Computed values

Calculations on the etch step (*Si)SnF3 → *SiF + SnF2(g) (SnF2 leaving; once the site has reacted with 2 F2; Sn in place of the reacting Si atom) on fluorine-passivated Si(100)-2×1 surface with one fluorine atom on each dimer atom (1.18 nm² supercell) with transition-state theory on rev-vdW-DF2//r2SCAN+rVV10 (remark: r2SCAN+rVV10 missed its lab check on barriers) yield a barrier-crossing rate constant at 25 °C, expressed as log10(k/s⁻¹) of 7.7, a barrier-crossing rate constant at 250 °C, expressed as log10(k/s⁻¹) of 9.9 and a barrier-crossing rate constant at 600 °C, expressed as log10(k/s⁻¹) of 11.1. With r2SCAN+rVV10, we obtain for the etch step (*O)3SiF + HCl(g) + NH3(g) → (*O)2SiClF + *OH + NH3(g) (HCl breaking the Si-O back bond, with NH3 as the proton's relay) on SiO$_{2}$ (amorphous, OH surface density 4.1/nm²) (reacting Si: initial d(Si-F) = 1.58 Å, d(Si-O) = 1.60, 1.61, 1.63 Å, 1.63 Å bond broken, 1.45 nm² supercell) (remark: one patch of a glass that a learned potential made; one site of one small amorphous model; the reference surface relaxed to a lower form; the saddle covers only a later part of the step; the surface is metastable, as it has a lower form) a change in zero-point energy from the separated reactants to the transition state of 0.13 eV. With rev-vdW-DF2//r2SCAN+rVV10, we obtain for the reaction WF6 → WF5* + F* (dissociative adsorption) on unpassivated monoclinic WO$_{3}$(001) surface (surface cell area 1.08 nm²) (remark: r2SCAN+rVV10 missed its lab check on barriers) an activation energy from the adsorbed state of 0.56 eV, an apparent activation energy (TS relative to the separated reactants) of 0.11 eV, a reverse activation barrier E$_{a}$(rev) of 0.40 eV and a maximum uphill energy along the reaction pathway, from any state to any later one of 0.56 eV. Calculations on an N atom (in C6H18N3Ti; bonded to 2 C and Ti, and to Co of the surface) of the adsorbed product of the step Ti(NMe2)4 → Ti(NMe2)3* + NMe2* on bare Co(0001) surface (adsorbed at a surface density of 1.19 × 10¹⁴ per cm²) with RPBE ΔSCF on r2SCAN+rVV10 geometries (remark: not checked against measurements; the product may have lower forms) yield a N 1s BE shift vs. N bonded to 2 C and Ti in Ti(NMe2)4(g) (adsorbate-free surface WF added) of 0.34 eV. With harmonic transition-state theory on RPBE//rev-vdW-DF2, we obtain for the decomposition of surface-bound NH$_{3}$ to surface-bound NH$_{2}$ and H on Mo(110) with 3.6 coadsorbed PF$_{3}$ per nm² (1.12 nm² surface supercell) (remark: any barrier to entering the layer is left out) a log10(reaction probability per collision from the gas) at 300 °C, site blocking by the layer ignored of -3.7. Calculations on cleavage on the (101) plane of VAl3 (I4/mmm) (D022 structure, with a stepped cut in a cell of 4.89 × 7.21 Å at 74°) with r2SCAN+rVV10 on r2SCAN geometries (remark: not checked against measurements; r2SCAN probably overstates the clean faces' magnetism) yield an ideal work of separation to form two relaxed surfaces in the most favorable configuration found with r2SCAN of 4.16 J/m^2. Calculations on Si$_\text{Hf}$–Li$_\text{i}$ in monoclinic HfO$_{2}$ (charge 0, spin 1/2, about C1 symmetry, nucleus: Si with 3 O at 1.64 to 1.67 Å and 1 Li at 2.36 Å, part of the defect and with the most spin) with hybrid DFT (HSE06) (remark: this charge is never the stable one; the isotropic part lacks core polarization) yield a ²⁹Si A-tensor principal component of least magnitude of -1257 MHz, a ²⁹Si hyperfine parameter A$_{2}$ (principal values ordered by magnitude) of -1258 MHz and a largest-magnitude principal value of the ²⁹Si hyperfine tensor of -1445 MHz. Calculations on the gas-phase dissociative electron attachment e⁻ + YCp2Br → YCpBr⁻ + Cp with PBE0-D3(BJ)//ωB97X-D3(BJ) (remark: not checked against measurements) yield a thermochemical onset at 0 K of 3.63 eV.